Simulation summary

r²SCAN gives TiPtSi (P-62m) a volumetric mass density of 10.11 g/cm3, a mean nearest-neighbour distance of 2.493 angstrom, an a-axis length of 6.387 angstrom, a unit-cell edge length c of 3.778 angstrom and a shortest Pt nearest-neighbor distance of 2.395 angstrom. r²SCAN gives Al4SiO4 (Cmc2_1) a me* of 0.36 m₀. GGA-PBEsol predicts that BaPb2Te3 (P-3m1) has a formation enthalpy of -0.80 eV per atom. GGA-PBEsol predicts that W5Mo (C2/m) has a cell volume per atom of 15.6 Å³ per atom. HSE06+D3 predicts that Hf2Zr2Se7Te (Pm) has a cell volume per atom of 26.5 Å³ per atom. SevenNet-0 (machine-learned potential) gives BaCa2InO4F (I4/mcm) (remark: without LO-TO splitting) an ω_max(Γ) of 607 cm-1. r²SCAN predicts that Mg2CdZnO4 (Cmmm) has a formation enthalpy of -2.14 eV per atom. GGA-PBEsol predicts that BaOsF6 (R-3m) (at 5 GPa) has a magnetic moment per atom of 0.25 μ_B/atom. GGA-PBEsol predicts that Li2SiTe3 (Imm2) (remark: doubtful: the gap is so narrow that the bands may be crossed or inverted) has a computed direct gap Eg,dir of 0.211 eV. rev-vdW-DF2 predicts that HfSTe (P3m1) has a density of states within about 0.2 eV of the Fermi energy of 0.252 states/eV per atom. r²SCAN gives CaAu4P2 (Cmmm) a density of states within about 0.2 eV of the Fermi energy of 0.197 states/eV per atom. GGA-PBEsol predicts that CaBi2HfO6 (R3) (at 8 GPa) has a computed direct gap Eg,dir of 3.111 eV.